We ran PBEsol+D3 on a thin film exposing the (100) face of Zn2BeTe3 (about 8 Å thick ({110} on the underlying cubic axes)) and found that its VBM depth below vacuum is 5.24 eV. We ran PBEsol on the (101) AlCuSe2 surface (P42/m) (12.5 Å film) and found that its VBM depth below vacuum is 5.70 eV. When the (110) Zn2CdRb2O4 surface (C2/m) (9.8 Å film) is calculated with r2SCAN+D4, the VBM depth below vacuum is 4.20 eV. When the (101) AgLuTe2 surface (P-421m) (7.7 Å film) is calculated with PBEsol, the VBM depth below vacuum is 5.33 eV. We ran r²SCAN on the (100) KIO2F2 surface (Pca21) (4.1 Å film) and found that its VBM depth below vacuum is 7.36 eV. We ran HSE06 on a neutral Se vacancy (site 2 of 4) in a sheet of ordered In0.25Ga0.75Se (32-atom cell) (remark: doubtful) and found that its VBM depth below vacuum is 5.92 eV. We ran PBEsol on the (001) MgCaGe surface (Pnma) (4.1 Å film) and found that its VBM depth below vacuum is 2.66 eV. When the (001) surface of TlMnCl3 (Pnma) (21.7 Å film) is calculated with PBEsol, the VBM depth below vacuum is 5.31 eV.